crystal, system, theory, remark, result
"Gd,F-codoped monoclinic ZrO₂ (P21/c) with Gd on 3.12% of cation sites and F on 1.56% of anion sites", "stress-free, one quasi-random Zr31GdO63F cell", r2SCAN+rVV10, -, monoclinic angle 99.1 degrees; average volume per cation 35.27 Å^3
ferroelectric orthorhombic HfO₂, Y replacing Hf (YHf), DD-RSH-CAM, -, "nearest-neighbour Y–O distance, charge state +1 2.11 angstrom; yttrium displacement from the lattice site in the +1 charge state 0.25 angstrom; nearest-neighbour Y–O distance, charge state -1 2.15 angstrom; yttrium displacement from the lattice site in the -1 charge state 0.05 angstrom"
Co impurity at the (11-23) symmetric tilt boundary with [1-100] tilt axis in hexagonal close-packed Ru, "substituting for Ru 3.1 Å from the boundary plane, one solute atom per 0.83 nm²", r2SCAN, this method missed its lab check, segregation energy ΔE_seg from a bulk Ru substitutional site (negative if bound) -0.17 eV
"Si(100)-(2×1), with one H on each dimer atom", "C atom (in C9H24HfN3; bonded to 2 H, N and C; one of 3 alike) of the adsorbed product of the step Si-H* + Hf(NEtMe)4 → Si-Hf(NEtMe)3* + HNEtMe, coverage 0.85 per nm²", PBEsol ΔSCF on r2SCAN+rVV10 geometries, "its lab check passed, but had no case like this; the product may have lower forms", "C 1s core ionization energy (relative to the vacuum level of the surface with no adsorbate, calibrated using one experimental peak) 290.79 eV"
polar orthorhombic (Pca21) ZrO2 with La on 3.12% of the cation sites and F on 1.56% of the anion sites, "stress-free, one quasi-random Zr31LaO63F cell, lowest unconstrained path found for polarization reversal in 32 formula units", r2SCAN, not checked against measurements; its saddle is one of uniform reversal, ferroelectric switching energy barrier 36.5 meV per formula unit
structural model 3 of SiO₂ on (001)-oriented Si, "Si atom (bonded to 3 Si at 2.31 to 2.38 Å; 0.0 Å from the defect's centre; 0.7 Å into the Si from the interface) at a Si dangling bond (backed by three Si, a centre of the Pb family) (charge -1; 0.7 Å into the Si from the interface) in a stack", r2SCAN ΔSCF on HSE06 geometries, atoms' shifts narrowly missed their lab check; one small model of the interface; the frozen core made Si's shifts 12% too large in test molecules, ΔBE(Si 2p) vs. the interior mean of defect-free Si -1.51 eV
"fluorinated monoclinic ZrO2(001), with 7.5 bridging F per nm²", "recoil ejection of O from the surface, kick along the outward normal to the O atom, which has 2 O-Zr bonds to the surface and lies 0.22 Å below the highest atom, 1.07 nm² cell at 0 K, one trajectory after a recoil of 10.43 eV", r2SCAN molecular dynamics, -, potential energy gained by the system at time 4.94 fs 1.84 eV; potential energy gained by the system at time 10.75 fs 5.02 eV; potential energy gained by the system at time 16.94 fs 6.76 eV; potential energy gained by the system at time 25.94 fs 7.86 eV; potential energy gained by the system at time 36.87 fs 8.62 eV; potential energy gained by the system at time 49.99 fs 9.06 eV
amorphous SiO₂ with a surface OH density of 4.1 nm⁻², "band of the bend of OH bonded to Si (the highest in wavenumber of 3 such; one mode per cell) at the reacting site before the step O-H* + SiMe3Cl → O-SiMe3* + HCl, 1.5 nm² cell", rev-vdW-DF2, "such values missed their lab check in r2SCAN+rVV10; one small patch, and a learned potential made the glass", harmonic vibrational frequency 1077 cm^-1
"H2O adsorbed on hydroxylated anatase TiO2(001), with 4.7 terminal OH per nm²", "coverage 0.78 per nm², intact", RPA+rSE@PBEsol//r2SCAN+rVV10, not checked against measurements; the real surface's reconstruction is left out, "energy of adsorption, negative when adsorption is favorable -0.67 eV"
"pair of bare Cu(111) and, as its reference, amorphous SiO₂ with 4.1 OH/nm²", "initial uptake of tetrakis(dimethylamido)titanium with no inhibitor, precursor at 10 Pa", transition-state theory on optB88-vdW//r2SCAN+rVV10 (no better than guessing on published processes), "r2SCAN+rVV10 missed its lab check on sticking probabilities; first steps on ideal surfaces, not a film's selectivity; one patch of a glass that a learned potential made; the slab has a lower form; this approach missed its lab check on selectivity; uptake on Cu(111) may be too high; uptake on SiO2 may be too high", log10 of the uptake selectivity for Cu(111) over SiO₂ (ratio of rates) at 150 °C -4.4; log10 of the uptake selectivity for Cu(111) over SiO₂ (ratio of rates) at 250 °C -5.1; log10 of the uptake selectivity for Cu(111) over SiO₂ (ratio of rates) at 350 °C -5.6
clean W(110), "ordered monolayer of the sulfonic acid C8H18O3S (R-SO3H → RSO3* + ½ H2, R = octyl), 3.54 molecules per nm², 1 per cell", optB88-vdW on rev-vdW-DF2 geometries, not checked against measurements; noisy by about 0.05 eV, WF of the uncoated surface 5.06 eV
Al(CH₃)₂F(ads) → Al(CH₃)₂(ads) + F(ads) on Al-terminated RuAl(100), -, RPBE//rev-vdW-DF2, -, "forward activation barrier from the adsorbed reactant 0.90 eV; Ea,app (from the gas-phase reactant) -0.20 eV"
a-Al₂O₃ (7.2 OH/nm²), "reaction Ru(tmm)(CO)3 → Ru(tmm)(CO)2* + CO (Ru(tmm)(CO)3 = tricarbonyl(trimethylenemethane)ruthenium) at a full inhibitor layer of (dimethylamino)trimethylsilane (bound by SiMe3(NMe2) + H* → SiC3H9* + C2H7N; 2.7 per nm²), less one molecule per cell,, 1.11 nm² cell, gas at 10 Pa", transition-state theory on HSE06-D3(BJ)//r2SCAN+rVV10, not checked against measurements; one patch of a glass that a learned potential made; the slab has a lower form; with estimated vibrations, "log10 of net reaction events per site per second at 150 °C, disregarding competing reactions -13.2; log10 of net reaction events per site per second at 250 °C, disregarding competing reactions -10.8; log10 of net reaction events per site per second at 350 °C, disregarding competing reactions -9.2"
hexagonal La₂O₃, "O vacancy (VO), charge +1, spin 1/2, on the O site with 6 La at a mean 2.73 Å, about D3d symmetry, nucleus: O with 6 La at 2.69 to 2.76 Å, 5.11 Å from the atom with the most spin, mean of 2 alike", PBEsol on HSE06 geometries, -, isotropic hyperfine parameter a for ¹⁷O -0.80 MHz; anisotropic part b of the ¹⁷O hyperfine interaction (A∥ = a_iso + 2b) -0.08 MHz; ¹⁷O quadrupolar coupling constant CQ 0.48 MHz; Voronoi spin population of the atom 0.000 electrons
gas-phase dissociative electron attachment e⁻ + Pt(CO)2(CNMe) → Pt(CO)2⁻ + CNMe, CNMe: methyl isocyanide, ωB97M-V//ωB97X-D3(BJ), not checked against measurements, thermodynamic energy threshold E_thr at 0 K 0.31 eV
elementary step AlH₃Cl* + CoCl* → AlH₂Cl* + CoHCl* on Al/Co-terminated CoAl(110), -, optB88-vdW//rev-vdW-DF2, this method puts whole depositions too far uphill; the program warned about an electronic state, "energy change of the surface reaction, each species adsorbed on its own -0.42 eV"